DFT results

At the rev-vdW-DF2 on r2SCAN+rVV10 geometries level, the reaction Se-Se + CH3OH → Se-OCH3 + H-Se of one molecule with one Se-Se bond in GeSe2 in the amorphous state (bond length 2.35 Å at one typical site, Se under attack bonded to 1 Se and 1 Ge, leaving Se to 1 Se and 1 Ge, inclined 100° to the bond) (remark: not checked against measurements; a learned potential made the glass) shows a pre-reactive complex energy relative to the separated reactants (free molecule and empty glass) of -0.42 eV.
According to LDA on r2SCAN+rVV10 geometries, the short-circuited Ru(0001)/Pca2_1-ZrO2(111)/Ru(0001) heterostructure (6 cation planes thick, hcp Ru strained to fit the film, abrupt single-domain model, polarization counted from cubic fluorite, with 1/2 O added for each outermost cation at its top interface, polarized toward the top interface) (remark: the same calculation in HSE06 missed its lab check) has an electron injection barrier at the electrode from which the polarization points away of 1.39 eV, a Φn (P pointing toward the interface) of 1.86 eV, a Schottky barrier for holes ΦBp (P away from the contact) of 2.41 eV and an EF − EV at the interface that the polarisation points towards of 1.94 eV.
At the r2SCAN with semicore states level, a Ga atom (bonded to 5 O at 1.85 to 2.26 Å) in amorphous In-Ga-Zn oxide (In:Ga:Zn = 1:4:1) (defect-free, quenched sample 3) (remark: such values missed their lab check; a learned potential made the glass) shows a ⁷¹Ga quadrupolar coupling constant C_Q of -19.6 MHz.
At the LAK on r2SCAN geometries level, an O atom (bonded to 4 Zn; 3.54 Å from the defect) at an O vacancy (charge +2; the missing O was bonded to 1 In and 2 Zn; nearest metals In at 2.2 Å, Zn at 2.7 Å, Zn at 2.8 Å, Zn at 2.8 Å and Zn at 3.0 Å) in amorphous indium gallium zinc oxide with an atomic ratio of In:Ga:Zn = 5:1:6 (remark: such values missed their lab check; a learned potential made the glass; includes a lasting rearrangement of the glass) shows a ¹⁷O NMR quadrupolar coupling parameter C_Q of -1.70 MHz.
According to HSE06 on r2SCAN geometries, zinc-blende SiC (3C, F-43m) with 3.12% Zn substitution on the C sublattice (1.5×10²¹ dopants/cm³) (periodic dopants in charge state q = 0, undoped lattice parameters from r2SCAN, w/o SOC) (remark: not checked against measurements; the valence band edge is ill-defined) has a theoretical mean energy of the lowest majority-spin Zn p level in the gap (above the valence band edge) of 0.870 eV, a theoretical bottom of the lowest majority-spin Zn p level in the gap (above the valence band edge) of 0.870 eV, a theoretical top of the lowest majority-spin Zn p level in the gap (above the valence band edge) of 0.87 eV, a filling of the lowest majority-spin Zn p level in the gap of 100 % and a share on Zn of the lowest majority-spin Zn p level in the gap of 29 %.
According to DFT-HSE06, a substitutional Au atom next to a Mn interstitial (Au_Si–Mn_i) in Si (global-minimum configuration found for each charge state) has a defect relaxation volume in charge state +1 at EF = E_VBM of 12.3 Å3, an Ω_rel for q = +1 with EF at the conduction-band minimum of 9.5 Å3, a ∂E^f/∂ε_biax, (001) plane, tensile ε > 0, q = +1, EF = VBM of -95 meV/%, a lowest slope of formation energy vs. tensile strain among defect orientations, uniaxial stress along [110], charge +1, Fermi level at the valence band maximum of -78 meV/% and a maximum strain derivative of the defect formation energy over orientations, uniaxial tension along [110], charge state +1, Fermi level at the VBM of -10 meV/%.
According to r2SCAN+rVV10//rev-vdW-DF2, the reaction H2* + F* → HF* + H* on Al/Rh-terminated RhAl(110) precovered with 9.9 F per nm² (1.01 nm² cell) (remark: the same calculation in rev-vdW-DF2 missed its lab check on clean surfaces' barriers; the surface itself rearranges; the layer rearranges into a lower form than its reference; the layer has a lower arrangement that the search missed; the barrier may be too high, as the path starts above the reactants' lowest state; the search may have missed a lower arrangement of the layer; may include a further rebuilding of the surface; only an estimate, as no saddle converged) has a reverse activation barrier from the separately adsorbed products of 0.99 eV.
At the DFT-r2SCAN level, an O atom (bonded to 2 In and 1 Zn; 3.44 Å from the defect) at interstitial H (charge +1; as a hydroxyl; nearest metals Zn at 2.5 Å, In at 2.6 Å, In at 2.7 Å, Zn at 2.9 Å and In at 3.1 Å) in amorphous indium gallium zinc oxide with an atomic ratio of In:Ga:Zn = 2:1:2 (remark: such values missed their lab check; a learned potential made the glass) shows a ¹⁷O NMR quadrupolar coupling parameter C_Q of -3.58 MHz and an electric-field-gradient (EFG) asymmetry η of 0.62.
At the B3LYP-D4/C-PCM level, the second intermediate in the aqueous cleavage of the Si-O bond of SiF3-OZr(OH)3 (a cluster model of a silicate of Zr) by acid hydrolysis with H3O⁺ (3 further explicit waters, etchant at 1 mol/L, associative path; at this point: adduct) shows a length of the Si–O bond to the leaving group of 1.790 Å.
At the HSE06 ΔSCF on r2SCAN geometries level, the nearest metal to an H on metal at an O vacancy holding one H (charge -1; with two electrons trapped on metals) in amorphous indium gallium zinc oxide with an atomic ratio of In:Ga:Zn = 1:2:1 (remark: not checked against measurements; a learned potential made the glass; without the cell's charged background, about 0.2 eV higher per unit of positive charge; some sites may ionize in a larger cell; most sites are probably less stable than at charge +1) shows an avg. ΔBE(In 3d) (4 In sites, vs. mean In BE of the defect-free film) of -0.03 eV, a lowest In 3d binding energy shift among 4 In sites with respect to the In average in the defect-free film of -0.15 eV and an Eb(In 3d, highest of 4 In sites) − Eb(In 3d, defect-free film mean) of 0.08 eV.
At the DFT-r2SCAN level, P on In's site next to a vacancy of In in zinc-blende InP in F-43m (charge -1, Cs symmetry, local vibrational mode: the highest of 10 found about its light atoms, mainly a stretch of P-P) (remark: further local modes may be missing) shows a fraction of the mode's kinetic energy localized on the defect's P atom of 0.60, a modal kinetic energy fraction (one P at 2.19 Å from the defect P) of 0.30, a modal kinetic energy fraction (one P at 2.28 Å from the defect P) of 0.03 and an angle between ⟨111⟩ and the displacement of the defect P atom of 11 deg.
According to rev-vdW-DF2, the band of the bend of CH bonded to two C and Rh (the 2nd highest in wavenumber of 6 such; one mode per cell) at the reacting site before the step C5H5* + H* → CpH (earlier: CpH dissociates at a bond to H) on bare Rh(111) (1.0 nm² cell) (remark: such values missed their lab check in r2SCAN+rVV10) has an ω_harm of 1216 cm-1.